Computed values

Zn2SnO4 (P4122) with Mo on 3.12% of the Zn sites (7.7×10²⁰ cm⁻³), periodic array of neutral dopants, site beside 6 O, at the undoped r2SCAN lattice, no spin-orbit coupling by LAK on r2SCAN geometries (remark: the same calculation in HSE06 missed its lab check) → Fermi level above the valence band edge 3.217 eV, rise of the absorption edge 0.944 eV, optical effective mass of the electrons 0.407 m_e, unscreened plasma energy 1.62 eV
antiferrodistortive strontium titanium trioxide, ruthenium substitutional on titanium (Ru_Ti), μ_tot(q = +2) = 2 μB, μ_tot(q = +1) = 3 μB by DD-r2SCAN (remark: depends on the cell's size; may include a distortion of the host itself) → mass-weighted displacement ΔQ between the charge states (+2/+1) 1.53 amu^½ Å, largest displacement of an atom between the charge states (+2/+1) 0.07 Å
Ia-3 phase of In2O3 with silicon incorporated at 1.56% of its indium sites (4.8×10²⁰ dopants per cm³), periodic array of neutral dopants, site beside 6 O, at the undoped r2SCAN lattice, a competing form, moved to the site beside 6 O, site symmetry 2 by r²SCAN (remark: not checked against measurements) → energy relative to the preferred form with site symmetry -3 0.10 eV, mean nearest-neighbor distance of Si 2.024 Å, shortest nearest-neighbor distance of Si 1.692 Å, longest nearest-neighbor distance of Si 2.684 Å, displacement of Si from the lattice site 0.31 Å
Si(111):H (one H per top Si atom) after exchange of 5.2 H per nm² for Br, one impact of a neutral 25 eV Ar atom, incident along the surface normal, on a trajectory passing 0.73 Å from the Br atom 2.2 Å above the top and 0.72 Å from the Si atom at the top, substrate at 0 K, depth measured down from the topmost host atom, negative above it by r2SCAN molecular dynamics (remark: one trajectory, not a mean) → kinetic energy of the projectile (at 39.4 fs) 8.23 eV, kinetic energy of the projectile (at 49.8 fs) 6.17 eV, kinetic energy of the projectile (at 62.9 fs) 5.07 eV, kinetic energy of the projectile (at 76.1 fs) 6.18 eV, kinetic energy of the projectile (at 87.1 fs) 6.35 eV, kinetic energy of the projectile (at 98.1 fs) 6.37 eV